DFT results

According to hybrid DFT (HSE06), the Ca_Hf–Ti_Hf complex in monoclinic hafnium(IV) oxide [#14] (global-minimum configuration found for each charge state) (remark: the pair may not be bound; the supercell may bias an open shell's anisotropy; not checked against measurements) has a slope of defect formation energy vs. (001) biaxial tensile strain, charge state -3, Fermi level at VBM of -228 meV/% and a ∂E_form/∂ε for [100] uniaxial loading with free lateral relaxation, tensile strain positive, charge -3, Fermi energy at the VBM of -160 meV/%.
According to hybrid DFT (HSE06), Zr on Y's site next to Zr on Y's site in cubic Y2O3 [Ia-3] (in its lowest form at each charge) (remark: the supercell may bias an open shell's anisotropy; not checked against measurements) has a lowest (most negative or least positive) strain derivative of the formation energy among defect orientations, (001) biaxial tension, charge state -1, Fermi level at the valence band maximum of 42 meV/%, a maximum dE_f/dε over defect orientations for biaxial tensile strain in the (001) plane, q = -1, EF at the VBM of 62 meV/%, a dE_f/dε for uniaxial stress ∥ [110] (ε > 0 in tension, q = -1, EF = E_VBM, min. over orientations) of -17 meV/% and a maximum strain derivative of the defect formation energy over orientations, uniaxial tension along [110], charge state -1, Fermi level at the VBM of 52 meV/%.
According to hybrid DFT (HSE06), Al on Si's site next to B on Si's site in α-quartz SiO2 [P3221] (in its lowest form at each charge) (remark: the supercell may bias an open shell's anisotropy; not checked against measurements) has a slope of defect formation energy vs. (001) biaxial tensile strain, charge state -1, Fermi level at VBM of -1 meV/%, a dE_f/dε for uniaxial stress ∥ [100] (ε > 0 in tension, q = -1, EF = E_VBM, min. over orientations) of -33 meV/% and a maximum strain derivative of the defect formation energy over orientations, uniaxial tension along [100], charge state -1, Fermi level at the VBM of 32 meV/%.